First-principles data

1. P_C near the 4H-SiC(11-20)/SiO2 interface, 2.1 Å on the 4H-SiC side of interface 1: HISS (remark: one site in one model; shallow levels aren't counted) stable charge state q at E_F = E_V (4H-SiC) 1 e, defect charge state with the Fermi level at the conduction band edge of 4H-SiC -1 e